First-principles data

When the initial uptake of HfCl4 after the inhibitor (dimethylamino)trimethylsilane (100 Pa; a layer with a one-molecule gap in each cell wherever it stays) on Cu2O(100) representing native copper oxide (bridging OH density 5.6 nm⁻²) versus a-SiO2 (OH density 4.1 nm⁻²) (precursor at 10 Pa) is calculated with transition-state theory on HSE06-D3(BJ)//r²SCAN+rVV10 (no better than guessing on published processes) (remark: r2SCAN+rVV10 missed its lab check on sticking probabilities; first steps on ideal surfaces, not a film's selectivity; one patch of a glass that a learned potential made; the slab has a lower form; this approach missed its lab check on selectivity; uptake on SiO2 may be too high), the log10 of the uptake rate on oxidised Cu over that on SiO2 (150 °C) is 1.0 and the log10 of the uptake rate on oxidised Cu over that on SiO2 (250 °C) is 1.7.